the reaction HCHO* → CH2* + O* on Ru(0001) precovered with 1.9 (EtCp) per nm², 1.59 nm² cell by harmonic transition-state theory on optB88-vdW//rev-vdW-DF2 (remark: the same calculation in rev-vdW-DF2 missed its lab check on clean surfaces' barriers) -> log10 k_f(200 °C) in s⁻¹ 4.2, log10 k_f(300 °C) in s⁻¹ 5.8, log10 k_f(400 °C) in s⁻¹ 6.9, log10 of the backward rate constant in site⁻¹ s⁻¹ at 300 °C and unit coverages -3.1
CH3N(C)CH2(a) → CH3NC(a) + CH2(a), CoAl(110), Al/Co termination by harmonic transition-state theory on rev-vdW-DF2 (remark: this method missed its lab check on barriers; the program warned about an electronic state) -> log10 k_f(200 °C) in s⁻¹ 4.0, log10 k_f(300 °C) in s⁻¹ 5.6, log10 k_f(400 °C) in s⁻¹ 6.8, log10 of the backward rate constant in site⁻¹ s⁻¹ at 300 °C and unit coverages 0.9
reaction CH3C(CH2)CH2* → tmm* + H* on Ru/Si-terminated CsCl-type RuSi(110), tmm: trimethylenemethane by harmonic transition-state theory on rev-vdW-DF2 (remark: this method missed its lab check on barriers) -> log10 k_f(200 °C) in s⁻¹ 1.9, log10 k_f(300 °C) in s⁻¹ 3.8, log10 k_f(400 °C) in s⁻¹ 5.1, log10 of the backward rate constant in site⁻¹ s⁻¹ at 300 °C and unit coverages 6.9
the reaction Ir(CH2CCH2)(CO)3* → Ir(CO)3* + CH2CCH2* on Si-terminated IrSi(011) (axes b < a < c) by harmonic transition-state theory on r2SCAN+rVV10//rev-vdW-DF2 (remark: the same calculation in rev-vdW-DF2 missed its lab check on barriers) -> log10 k_f(200 °C) in s⁻¹ 5.6, log10 k_f(300 °C) in s⁻¹ 7.0, log10 k_f(400 °C) in s⁻¹ 7.9, log10 of the backward rate constant in site⁻¹ s⁻¹ at 300 °C and unit coverages 4.0
elementary step *Ti(NH3)I2 → *Ti(NH2)(HI)I on the N/Ti-terminated (100) surface of TiN by harmonic transition-state theory on optB88-vdW//rev-vdW-DF2 (remark: the same calculation in rev-vdW-DF2 missed its lab check on barriers; only an estimate, as no saddle converged) -> log10 k_f(200 °C) in s⁻¹ 2.3, log10 k_f(300 °C) in s⁻¹ 4.2, log10 k_f(400 °C) in s⁻¹ 5.5, log10 of the reverse rate constant in s⁻¹ at 300 °C 13.1
dissociation of adsorbed N2H4 into 2 adsorbed NH2 on Rh(111) with 4.0 preadsorbed NH per nm², 1.01 nm² surface supercell by harmonic transition-state theory on rev-vdW-DF2 (remark: this method missed its lab check on clean surfaces' barriers) -> log10 k_f(200 °C) in s⁻¹ 8.6, log10 k_f(300 °C) in s⁻¹ 9.2, log10 k_f(400 °C) in s⁻¹ 9.7, log10 of the backward rate constant in site⁻¹ s⁻¹ at 300 °C and unit coverages -0.8
Co(PF3)* → Co* + PF3* on the Co(0001) surface by harmonic transition-state theory on RPBE//rev-vdW-DF2 (remark: a bond is so stretched that an adsorbate may be little more than its pieces; a ligand is bound by another atom than usual; no saddle, as the path falls straight to the products) -> log10 k_f(200 °C) in s⁻¹ 13.0, log10 k_f(300 °C) in s⁻¹ 12.9, log10 k_f(400 °C) in s⁻¹ 12.8
detachment of the CCHCHCHCHCH ring from Mo(cyclo[CCHCHCHCHCH])(C6H6)* on Mo(110), with the ring and Mo(C6H6) both remaining adsorbed by harmonic transition-state theory on rev-vdW-DF2 (remark: this method missed its lab check on barriers; the barrier may be too low, as DFT didn't follow the whole path; the barrier may be far too high, as the path may not begin at the reactant's lowest pose) -> log10 k_f(200 °C) in s⁻¹ 1.5, log10 k_f(300 °C) in s⁻¹ 3.6, log10 k_f(400 °C) in s⁻¹ 5.1, log10 of the backward rate constant in site⁻¹ s⁻¹ at 300 °C and unit coverages 6.6
reaction Co(PF3)* → Co* + PF3* on Co/Si-terminated CoSi(100) precovered with 15.4 Si per nm², 1.17 nm² surface supercell by harmonic transition-state theory on RPBE//rev-vdW-DF2 (remark: the surface itself rearranges; the layer rearranges into a higher form than its reference, and a lower one may exist; the barrier may be too high, as the path starts above the reactants' lowest state) -> log10 k_f(200 °C) in s⁻¹ -1.0, log10 k_f(300 °C) in s⁻¹ 1.5, log10 k_f(400 °C) in s⁻¹ 3.3, log10 of the backward rate constant in site⁻¹ s⁻¹ at 300 °C and unit coverages 9.9
SiClI* → SiI* + Cl* on the Si-terminated Mo3Si(110) surface by harmonic transition-state theory on r2SCAN+rVV10//rev-vdW-DF2 (remark: the same calculation in rev-vdW-DF2 missed its lab check on barriers) -> log10 k_f(200 °C) in s⁻¹ 6.1, log10 k_f(300 °C) in s⁻¹ 7.2, log10 k_f(400 °C) in s⁻¹ 8.0, log10 of the backward rate constant in site⁻¹ s⁻¹ at 300 °C and unit coverages 8.2
the reaction SiCl* → Cl* + Si* on Si/Ti-terminated Ti5Si3(0001) by harmonic transition-state theory on r2SCAN+rVV10//rev-vdW-DF2 (remark: the same calculation in rev-vdW-DF2 missed its lab check on barriers; run without spin, with rev-vdW-DF2's change with spin added; the program warned about an electronic state; the barrier may be too low, as DFT didn't follow the whole path) -> log10 k_f(200 °C) in s⁻¹ 11.6, log10 k_f(300 °C) in s⁻¹ 11.8, log10 k_f(400 °C) in s⁻¹ 11.9, log10 of the backward rate constant in site⁻¹ s⁻¹ at 300 °C and unit coverages -1.4
reaction cyclo[CCCHCHCH]* → CHCHCHCC* on Al-terminated RuAl(100) precovered with 5.6 Cl per nm², 1.07 nm² surface supercell by harmonic transition-state theory on rev-vdW-DF2 (remark: this method missed its lab check on clean surfaces' barriers; the layer rearranges into a higher form than its reference, and a lower one may exist; the search may have missed a lower arrangement of the layer) -> log10 k_f(200 °C) in s⁻¹ -4.1, log10 k_f(300 °C) in s⁻¹ -1.0, log10 k_f(400 °C) in s⁻¹ 1.2
surface reaction HCO* → CO* + H* on the Al-terminated γ-TiAl(110) surface by harmonic transition-state theory on RPBE//rev-vdW-DF2 -> log10 k_f(200 °C) in s⁻¹ 10.6, log10 k_f(300 °C) in s⁻¹ 11.1, log10 k_f(400 °C) in s⁻¹ 11.5, log10 of the backward rate constant in site⁻¹ s⁻¹ at 300 °C and unit coverages 7.5
reaction Ti(N(CH3)2)(Cp)* → Ti(Cp)* + N(CH3)2* on Si-terminated C54-TiSi2(111) by harmonic transition-state theory on rev-vdW-DF2 (remark: this method missed its lab check on barriers) -> log10 k_f(200 °C) in s⁻¹ 8.1, log10 k_f(300 °C) in s⁻¹ 9.0, log10 k_f(400 °C) in s⁻¹ 9.6, log10 of the backward rate constant in site⁻¹ s⁻¹ at 300 °C and unit coverages 4.0
the reaction SiCH2CHCH2* → CH2CHCH2* + Si* on Ni/Si-terminated NiSi(111) by harmonic transition-state theory on RPBE//rev-vdW-DF2 (remark: a pose that displaces a surface atom is lower) -> log10 k_f(200 °C) in s⁻¹ 13.0, log10 k_f(300 °C) in s⁻¹ 13.1, log10 k_f(400 °C) in s⁻¹ 13.1
surface reaction AlH(CH3)I_ads → AlHI_ads + CH3_ads on Al3Ti(110), Al termination by harmonic transition-state theory on optB88-vdW//rev-vdW-DF2 (remark: the same calculation in rev-vdW-DF2 missed its lab check on barriers) -> log10 k_f(200 °C) in s⁻¹ 7.7, log10 k_f(300 °C) in s⁻¹ 8.4, log10 k_f(400 °C) in s⁻¹ 8.9, log10 of the backward rate constant in site⁻¹ s⁻¹ at 300 °C and unit coverages 11.8, log10 γ at 300 °C, γ = reaction probability per gas-surface collision 0.0
NC(O)O(ads) → NCO(ads) + O(ads) on the Cu(111) surface by harmonic transition-state theory on r2SCAN+rVV10//rev-vdW-DF2 (remark: the same calculation in rev-vdW-DF2 missed its lab check on barriers) -> log10 k_f(200 °C) in s⁻¹ 11.6, log10 k_f(300 °C) in s⁻¹ 11.8, log10 k_f(400 °C) in s⁻¹ 12.0, log10 of the backward rate constant in site⁻¹ s⁻¹ at 300 °C and unit coverages 2.1
surface step RhCl(PF3)2* + AlI3* → Rh(PF3)2* + AlClI3* on the Al/Rh-terminated (110) face of RhAl by harmonic transition-state theory on rev-vdW-DF2 (remark: this method missed its lab check on barriers; only an estimate, as no saddle converged; further bonds break past the saddle) -> log10 k_fwd (s⁻¹ per site, unit coverages) at 200 °C 8.9, log10 k_fwd (s⁻¹ per site, unit coverages) at 300 °C 9.5, log10 k_fwd (s⁻¹ per site, unit coverages) at 400 °C 9.9, log10 of the backward rate constant in site⁻¹ s⁻¹ at 300 °C and unit coverages 5.9
surface reaction Al(CH3O)(CH3)2_ads → Al(CH3O)(CH3)_ads + CH3_ads on Al3Ta(110), Al termination by harmonic transition-state theory on optB88-vdW//rev-vdW-DF2 (remark: the same calculation in rev-vdW-DF2 missed its lab check on barriers; only an estimate, as no saddle converged) -> log10 k_f(200 °C) in s⁻¹ 12.2, log10 k_f(300 °C) in s⁻¹ 12.4, log10 k_f(400 °C) in s⁻¹ 12.5, log10 of the backward rate constant in site⁻¹ s⁻¹ at 300 °C and unit coverages 12.7, log10 γ at 300 °C, γ = reaction probability per gas-surface collision 0.0
SiF3CH3(ads) → SiF2CH3(ads) + F(ads) on tetragonal MoSi2(112) (Si termination, F precoverage 14.5 nm⁻²), 1.24 nm² surface supercell by harmonic transition-state theory on rev-vdW-DF2 (remark: this method missed its lab check on clean surfaces' barriers; the surface itself rearranges; the layer rearranges into a lower form than its reference; an adsorbed state may be short-lived; the layer has a lower arrangement that the search missed; counts from the reactant's rearranged layer; the top may be too high, as its layer is in a higher form than the reactant's; may include a further rebuilding of the surface) -> log10 k_f(200 °C) in s⁻¹ -14.7, log10 k_f(300 °C) in s⁻¹ -10.0, log10 k_f(400 °C) in s⁻¹ -6.8
the reaction MoF* + H* → Mo* + HF* on Si-terminated Mo5Si3(110) by harmonic transition-state theory on rev-vdW-DF2 (remark: this method missed its lab check on barriers; the saddle is only one stage's, and another may be higher; DFT didn't follow the whole path; the saddle is mainly another motion than the bond's breaking) -> log10 k_fwd (s⁻¹ per site, unit coverages) at 200 °C -11.1, log10 k_fwd (s⁻¹ per site, unit coverages) at 300 °C -6.5, log10 k_fwd (s⁻¹ per site, unit coverages) at 400 °C -3.3, log10 of the backward rate constant in site⁻¹ s⁻¹ at 300 °C and unit coverages 12.8
bond-scission step SiI3N(C(CH3)(NCH(CH3)2))(CH(CH3)2)(ad) → I(ad) + SiI2N(C(CH3)(NCH(CH3)2))(CH(CH3)2)(ad) on the Si-terminated (111) facet of CoSi2 by harmonic transition-state theory on RPBE//rev-vdW-DF2 (remark: a lower, chelated state may have been missed; the reactant is unbound in this method, so this means little) -> log10 k_f(200 °C) in s⁻¹ 7.0, log10 k_f(300 °C) in s⁻¹ 8.0, log10 k_f(400 °C) in s⁻¹ 8.8
PH3(ads) → PH2(ads) + H(ads) on the Ir(111) surface by harmonic transition-state theory on rev-vdW-DF2 (remark: this method missed its lab check on barriers; the saddle is mainly another motion than the bond's breaking) -> log10 k_f(200 °C) in s⁻¹ 9.2, log10 k_f(300 °C) in s⁻¹ 9.7, log10 k_f(400 °C) in s⁻¹ 10.0, log10 of the backward rate constant in site⁻¹ s⁻¹ at 300 °C and unit coverages 3.5, log10 γ at 300 °C, γ = reaction probability per gas-surface collision 0.0
the reaction W(Cp)* + O* → W* + cyclo[CH(O)CHCHCHCH]* on W(110) by harmonic transition-state theory on rev-vdW-DF2 (remark: this method missed its lab check on barriers; the saddle is only one stage's, and another may be higher; the barrier may be too low, as DFT didn't follow the whole path; DFT didn't follow the whole path) -> log10 k_fwd (s⁻¹ per site, unit coverages) at 200 °C -11.7, log10 k_fwd (s⁻¹ per site, unit coverages) at 300 °C -7.8, log10 k_fwd (s⁻¹ per site, unit coverages) at 400 °C -5.0, log10 of the backward rate constant in site⁻¹ s⁻¹ at 300 °C and unit coverages 6.1